Simulation summary

crystal; space group; theory; density [g cm⁻³]; formation energy with respect to competing phases [meV per atom]; E_coh [eV/atom]; total density of states (TDOS) at E_F [per eV per atom]
Zr2Ti2WC5; C2/m; r²SCAN; 7.69; 92; 7.43; 0.29